r²SCAN gives K₃Eu₂TaO₆ (C2/m, #12) a calculated VBM–CBM gap of 0.16 eV.